* amorphous InGaZnO4, Ga atom (neighbours O at 1.89, 1.89, 1.92 and 2.01 Å; H at 1.75 Å; nearest metal Ga at 2.95 Å; 1.75 Å from the defect) at interstitial H (charge -1; as H on metal; nearest metals Ga at 1.8 Å, In at 2.0 Å, Zn at 2.3 Å, Ga at 2.9 Å and In at 3.2 Å): HSE06 on r2SCAN geometries (remark: such values missed their lab check; a learned potential made the glass; usually not the lowest form at this charge; includes a lasting rearrangement of the glass) ⁷¹Ga quadrupolar coupling constant C_Q 16.4 MHz, electric field gradient asymmetry parameter 0.25